Computed values

Formula & System & Method & Remark & Reacting Ru-O distance at the transition state [Å] & Reacting Ru-C distance at the transition state [Å] \\
\hline
non-crystalline SiO2 with 4.1 surface OH groups per square nanometer & reaction [C2H3O2]* + Ru(tmm)(CO)3 → [C2H3O2]Ru(tmm)(CO)2* + CO (Ru(tmm)(CO)3 = tricarbonyl(trimethylenemethane)ruthenium) at a full inhibitor layer of acetic acid (bound by AcOH + OH* → C2H3O2* + H2O; 3.4 per nm²), slab cell with a surface area of 1.45 nm² & r²SCAN+rVV10 & an unconfirmed saddle; one patch of a glass that a learned potential made; the slab has a lower form & 2.63 & 2.78 \\